First-principles data

splitting of Si(CH₃)(OH)* into co-products SiCH₃* and OH* on the (0001) face of ruthenium by harmonic transition-state theory on rev-vdW-DF2 (remark: this method missed its lab check on barriers) -> log10 of the forward rate constant in s⁻¹ at 200 °C 5.8, log10 of the forward rate constant in s⁻¹ at 300 °C 7.1, log10 of the forward rate constant in s⁻¹ at 400 °C 7.9, log10 k_b (s⁻¹ per site, unit coverages) at 300 °C 8.0